formula & case & method & energy required to release solid P [eV atom⁻¹] & first-stage gravimetric phosphorus release capacity [%] \\
\hline
filled skutterudite ThFe$_4$P$_{12}$ & species: P & r2SCAN & 0.43 & 25.0 \\